rVV10 run on WSeTe in Pmmn, #59 finished: calculated direct band gap = 0.834 eV